HSE12 gives wurtzite indium monoantimonide (sheared by +4.5% between the [0001] and [1-100] axes) a calculated smallest direct gap of 0.541 eV, an energy relative to the unstrained cell of 5.050 meV/atom and a shear stress of 1.034 GPa. Measurements on unstrained InSb (ZnS type, F-43m) find a band gap of 0.17 eV (298 K).

HSE06 predicts that cadmium diarsenide (CdAs2) (I4_122, #98) (uniaxially strained by -2.25% along [110], zero transverse strain) has a calculated smallest direct gap of 1.488 eV, an energy relative to the unstrained cell of 3.246 meV/atom and a uniaxial stress, positive in tension of -1.841 GPa.

HSE06 predicts that Ga2SiSe (I-42d) (+0.5% biaxial strain in the (100) plane) has a calculated smallest direct gap of 1.782 eV.

PBEsol gives Ruddlesden-Popper Ba2ZrO4 (uniaxial [100] strain of +1%) a calculated smallest direct gap of 3.089 eV.